compound; symmetry; functional; E_f [eV atom⁻¹]; experiment
VHfO4; Pca21; r²SCAN+U; -3.16; -
Zr8Pb3Ca5O24; Pmc21; DFT-r2SCAN; -3.25; -
AlZr6N8; Fm-3m; DFT-r2SCAN; -1.79; -
NiMn5; Amm2; DFT-r2SCAN; -0.07; -
NiNb7Sc2; P4/mmm; DFT-r2SCAN; -0.03; -
cubic trivanadium silicide; -; DFT-r2SCAN; -0.51; formation enthalpy = -36.9 kcal/mol (298 K)
LiBa4Ge2ON5; P-1; DFT-r2SCAN; -0.98; -
Co2Ti2ScSb3; Pmn21; r²SCAN+rVV10; -0.72; -
Rh3La5; I-4; DFT-r2SCAN; -0.68; -
Zn4GeAs2S3; I-4m2; DFT-r2SCAN; -0.66; -
MoTeO6; R-3; DFT-r2SCAN; -1.45; -
AlNa6As3; P63/m; DFT-r2SCAN; -0.57; -